1. Sn₃TeSe₈ (#166): r2SCAN+rVV10 exfoliation energy 16.6 meV/Å², exfoliation energy 71 meV/atom, exfoliation energy from a better stacking 17.6 meV/Å²
2. SrNbP (P4/nmm): r2SCAN+rVV10 exfoliation energy 57.5 meV/Å², exfoliation energy 147 meV/atom, layer states at Fermi level 0.35 per eV per atom, layer work function 3.25 eV, layer net moment 0.49 μB per formula unit
3. Pb₂Bi₂Se₂S₃ (#164): r2SCAN+rVV10 exfoliation energy 18.4 meV/Å², exfoliation energy 30 meV/atom, layer ionisation energy 6.02 eV
4. Mn(OH)Br (#12): r2SCAN+U+rVV10 exfoliation energy 24.9 meV/Å², exfoliation energy 69 meV/atom, layer ionisation energy 5.80 eV, layer electron affinity 2.06 eV, layer thickness between outermost nuclei 3.79 Å
5. Pd₂AuF₁₁ (#72): r2SCAN+rVV10 exfoliation energy 10.8 meV/Å², exfoliation energy 32 meV/atom, layer ionisation energy 9.68 eV, layer electron affinity 8.50 eV
6. NbSe₃ (#63): r2SCAN+rVV10 exfoliation energy 24.8 meV/Å², exfoliation energy 57 meV/atom, exfoliation energy from a better stacking 26.8 meV/Å², layer states at Fermi level 0.32 per eV per atom, layer work function 4.79 eV
7. CrPSe3 (P21/m): r2SCAN+rVV10 exfoliation energy 18.1 meV/Å², exfoliation energy 63 meV/atom, layer ionisation energy 5.02 eV, layer electron affinity 4.50 eV
8. C₇H₄CoO₂S (#15): r2SCAN+rVV10 exfoliation energy 9.8 meV/Å², exfoliation energy 8 meV/atom, layer ionisation energy 4.00 eV, layer electron affinity 2.67 eV
9. Tl₃Ni₂F₇ (#65): r2SCAN+U+rVV10 exfoliation energy 21.6 meV/Å², exfoliation energy 29 meV/atom, exfoliation energy from a better stacking 26.8 meV/Å²
10. RhGeTe4 (C2/m): r2SCAN+rVV10 exfoliation energy 29.9 meV/Å², exfoliation energy 139 meV/atom, exfoliation energy without relaxing the layer 43.1 meV/Å², exfoliation energy from a better stacking 30.8 meV/Å², layer states at Fermi level 0.25 per eV per atom
11. BS (R-3m): r2SCAN+rVV10 exfoliation energy 18.0 meV/Å², exfoliation energy 36 meV/atom, layer ionisation energy 6.13 eV, layer electron affinity 2.88 eV
12. PtSn₂Bi₂Se₂ (#12): r2SCAN+rVV10 exfoliation energy 31.5 meV/Å², exfoliation energy 112 meV/atom, layer states at Fermi level 0.37 per eV per atom, layer work function 4.83 eV, layer thickness between outermost nuclei 6.13 Å